Calculations on O-vacancy defect in a-InGaZnO4 cooled at 270 K ps⁻¹ (168-atom model no. 1, E_F = E_CBM, chemical potential from ½O2) with HISS (remark: a learned potential made the glass; not checked against measurements; corrected for the glass's own relaxation) yield a formation plus migration energy for long-range diffusion, from the lowest-energy site, charge state +2 of 4.87 eV.